Calculated properties

Q: What does BEEF-vdW give for the (101) surface of iridium gold silicide Ir2AuSi2 in #139 (6.9 Å thick film) (remark: doubtful: it includes the strain energy of another functional's geometry)?
A: The surface energy is 1.94 J/m^2.

Q: What does PET-OMat-S (machine-learned potential) give for the (110) surface of Hf5NbFe4 intermetallic in #123 (6.6 Å thick film)?
A: The surface energy is 1.99 J/m^2.

Q: What does SG4 give for the (010) surface of titanium zinc germanide Ti2ZnGe3 in #38 (7.3 Å thick film) (remark: doubtful: it includes the strain energy of another functional's geometry)?
A: The surface energy is 2.10 J/m^2.

Q: What does WC give for the (110) surface of CoNiAs in F-43m (7.6 Å film) (remark: doubtful: it includes the strain energy of another functional's geometry)?
A: The surface energy is 1.71 J/m^2.